{"formula": "bilayer of GaSe-type In2SSe (S-In-In-Se from the bottom) in AbbA BccB stacking", "case": "sites lettered from the bottom, anions in capitals", "xc": "HSE06 on r2SCAN+rVV10 geometries", "remark": "not checked against measurements", "computed energy band gap [eV]": 2.04}
{"formula": "barium and niobium co-doped Hf₀.₅Zr₀.₅O₂, monoclinic P21/c polymorph, 6.25% and 12.5% of cation sites respectively", "case": "stress-free, one quasi-random Hf13Zr13Nb4Ba2O64 cell", "xc": "HSE06 on r2SCAN+rVV10 geometries", "remark": "not checked against measurements; the monoclinic phase is strongly distorted", "computed energy band gap (counting any defect levels) [eV]": 4.32}
{"formula": "zincblende Zn₀.₆₇Mg₀.₃₃O with 8.33% Al and 4.17% charge-compensating vacancies on the cation sublattice", "case": "stress-free, one quasi-random Zn26Mg16Al4O48 cell", "xc": "DFT-r2SCAN", "remark": "the same calculation in HSE06 missed its lab check", "computed energy band gap (counting any defect levels) [eV]": 1.79}
{"formula": "tetragonal (P42/nmc) ZrO2 with Ca on 6.25% of the cation sites and Mo on 6.25% of the cation sites", "case": "stress-free, one quasi-random Zr28Ca2Mo2O64 cell", "xc": "r2SCAN+rVV10", "remark": "not checked against measurements", "computed energy band gap (counting any defect levels) [eV]": 2.54}
{"formula": "layered hexagonal (held flat) Al0.75Sc0.25N with Si on 2.08% of the cation sites and C on 2.08% of the anion sites", "case": "stress-free, one quasi-random Al35Sc12SiCN47 cell", "xc": "HSE06 on r2SCAN+rVV10 geometries", "remark": "this method missed its lab check", "computed energy band gap (counting any defect levels) [eV]": 2.99}
{"formula": "perovskite CaTiO₃:Ba,Hf (6 Ba_Ca + 6 Hf_Ti per 8 f.u.)", "case": "one quasi-random cell, stress-free, space group P1", "xc": "DFT (LDA)", "remark": "not checked against measurements", "computed energy band gap [eV]": 3.02}
{"formula": "La,Y-codoped polar orthorhombic (Pca2_1) Hf₀.₅Zr₀.₅O₂ with La on 6.25% and Y on 6.25% of the cation sites and compensating vacancies on 3.12% of the O sites", "case": "stress-free, one quasi-random Hf14Zr14La2Y2O62 cell", "xc": "DFT-HSE06", "remark": "not checked against measurements", "computed energy band gap (counting any defect levels) [eV]": 5.41}
{"formula": "anatase TiO₂ co-doped with 1 Sc on Ti and 1 Cl on O sites per 16 formula units", "case": "lowest arrangement found, stress-free, space group Pm", "xc": "r2SCAN+rVV10", "remark": "not checked against measurements", "computed energy band gap [eV]": 2.60}
{"formula": "a (101) superlattice of rutile TiO2 and ZrO2", "case": "1 and 3 cation planes in turn, stress-free, space group Pc", "xc": "HSE06 on r2SCAN+rVV10 geometries", "remark": "not checked against measurements", "computed energy band gap [eV]": 4.27}
{"formula": "Ga/P co-doped tetragonal Hf₀.₅Zr₀.₅O₂ (P42/nmc) with 9.38% Ga and 9.38% P on the cation sites", "case": "stress-free, one quasi-random Hf13Zr13Ga3P3O64 cell", "xc": "HSE06 on r2SCAN+rVV10 geometries", "remark": "not checked against measurements; the tetragonal cell is distorted, and is tetragonal only on average", "computed energy band gap (counting any defect levels) [eV]": 5.42}
{"formula": "ferroelectric orthorhombic HfO₂ (space group Pca21) with 6.25% of the anion sites occupied by Se", "case": "stress-free, Hf32O60Se4 cell", "xc": "DFT-HSE06", "remark": "not checked against measurements", "computed energy band gap (counting any defect levels) [eV]": 3.38}
{"formula": "Be-Ti co-doped wurtzite AlN with 16.7% Be and 16.7% Ti on the cation sites", "case": "stress-free, one quasi-random Al32Be8Ti8N48 cell, uniform polarization reversal through the layered hexagonal structure", "xc": "HSE06 on r2SCAN+rVV10 geometries", "computed energy band gap (at the transition state) [eV]": 1.40}
{"formula": "Zn-Hf co-doped wurtzite Al₀.₆₇Sc₀.₃₃N with 4.17% Zn and 4.17% Hf on the cation sites", "case": "stress-free, one quasi-random Al28Sc16Hf2Zn2N48 cell, lowest unconstrained path found for polarization reversal in 48 formula units", "xc": "HSE06 on r2SCAN+rVV10 geometries", "computed energy band gap (at the transition state) [eV]": 2.63}
{"formula": "Sr₅Ti₄O₁₃ in the Ruddlesden-Popper structure with 1 substitutional Ba on the Sr sublattice per 2-formula-unit cell", "case": "stress-free, space group Amm2", "xc": "HSE06 on r2SCAN+rVV10 geometries", "remark": "not checked against measurements; its symmetry isn't settled", "computed energy band gap [eV]": 3.28}
{"formula": "La/P co-doped tetragonal HfO₂ (P42/nmc) with 6.25% La and 6.25% P on the cation sites", "case": "stress-free, one quasi-random Hf28La2P2O64 cell", "xc": "DFT-PBEsol", "remark": "not checked against measurements; the tetragonal cell is distorted, and is tetragonal only on average", "computed energy band gap (counting any defect levels) [eV]": 4.39}
{"formula": "periodic (111) heterostructure of alternating B1-phase MgO and CaO layers", "case": "3 and 1 cation planes in turn, stress-free, space group R-3m", "xc": "DD-PBE0 on r2SCAN+rVV10 geometries", "remark": "not checked against measurements", "computed energy band gap [eV]": 7.27}